DFT results

We ran r2SCAN on TaMoO4 in Cmmm and found that its enthalpy of formation is -2.52 eV per atom.